DFT results

According to rev-vdW-DF2//r2SCAN+rVV10, the reaction Hf* + F* + HNMe2(g) → Hf(NMe2)* + HF(g) at a top Hf atom (originally bonded to already come out onto the surface, 6.3 Å from its site, and has 6 F) on fluorinated (-111)-oriented slab of monoclinic HfO₂ with 18.3 × 10¹⁴ fluorine atoms per cm² (surface: rebuilt, cell area: 1.31 nm²) (remark: not checked against measurements; the surface has many rebuilt forms, and lower ones may exist; the surface is metastable, as it has a lower form) has a reaction energy of ligand uptake of 0.90 eV. At the HSE06 on r2SCAN geometries level, an In atom (neighbours O at 2.05, 2.09, 2.11, 2.15 and 2.49 Å; nearest metal Ga at 3.04 Å; 3.69 Å from the defect) at an O vacancy holding one H (charge 0; as H on metal; the missing O was bonded to 2 In and 1 Zn; nearest metals Zn at 1.9 Å, In at 2.2 Å, In at 2.2 Å, In at 3.2 Å and Zn at 3.2 Å) in amorphous InGaZnO₄ with a low mass density of 5.53 g cm⁻³ (remark: a learned potential made the glass; it may ionize in a larger cell; this form is never the stable one in HSE06) shows a s contribution to the local spin moment in the PAW sphere of 0.002 electrons, a spin-up minus spin-down p occupancy of the atom's PAW sphere of 0.001 electrons and a nd↑ − nd↓ in the atom's PAW sphere of 0.000 electrons. According to PBEsol ΔSCF on r2SCAN+rVV10 geometries, a surface O atom (bonded to Si, and to Si of the adsorbate; level with the adsorbate-free surface's top heavy atom) beside the adsorbed product of the step O-H* + SiH(NMe2)3 → O-SiH(NMe2)2* + HNMe2 on α-cristobalite SiO₂(101) slab with single (Q3) silanols at a coverage of 4.9 nm⁻² (θ = 0.61 nm⁻²) (remark: its lab check passed, but had no case like this; the product may have lower forms) has an EB(O 1s) (adsorbate-free surface E_vac = 0, calibrated to one experimental line) of 537.82 eV and a ΔEB(O 1s) relative to the substrate line of -0.12 eV. According to r2SCAN+rVV10, a full inhibitor layer of acetylacetone (enol) (bound by Hacac → C5H7O2* + ½ H2) on bare W(110) (1.48 nm² cell, 2.7 molecules per nm²) (remark: this form may be reached only by further steps) has a work function (WF) of 3.41 eV. According to PBEsol ΔSCF on r2SCAN+rVV10 geometries, a C atom (in C4MoO4; bonded to O and Mo, and to 3 Rh of the surface) of reacted Mo(CO)6 (split into C4MoO4 (on Rh) and 2 × CO (on Rh)) on pristine rhodium (111) substrate (θ = 1.01 nm⁻²) (remark: its lab check passed, but had no case like this; other products may be lower) has a binding energy of the C 1s photoemission line (zero at the Fermi level, calibrated using one measured line) of 285.46 eV. At the PBE0-D3(BJ) level, the gas-phase reaction Ti(C5Me5)(OEt)3 → Ti(C5Me5)(OEt)2 + OEt (remark: not checked against measurements) shows a ΔH_diss(298 K) of the bond of 340.1 kJ/mol and a reaction entropy at 298 K and 1 bar of 207 J/(mol K). At the DFT-r2SCAN level, a nearest-neighbor Zn_Al–V_O pair in α-Al₂O₃ (charge -1, atom: Zn with 4 O at 2.03 to 2.35 Å and 2 Al at 2.58 to 2.61 Å, part of the defect) shows a QTAIM atomic charge of Zn in the ground state of 0.09 e. At the rev-vdW-DF2 level, CH₃CH₂CH₂CH₃ adsorbed on the Si-terminated HfSi(210) surface (b < c < a) (remark: this method missed its lab check) shows an adsorbate binding energy (negative = attractive) of -0.55 eV and a formation energy referenced to gas-phase CH₄ and H₂ of 1.41 eV.